Calculations on LiBO4H4 (Pbca, no. 61) with r²SCAN yield a highest phonon frequency ω_max of 3623 1/cm, a highest LO phonon frequency at Γ of 3623 1/cm, a ⟨ω_ph⟩ of 1019 1/cm, a Debye temperature from the mean phonon frequency of 1955 K, a width of the widest forbidden frequency range between phonon bands of 1898 1/cm and a zero-point energy of 189.5 meV per atom.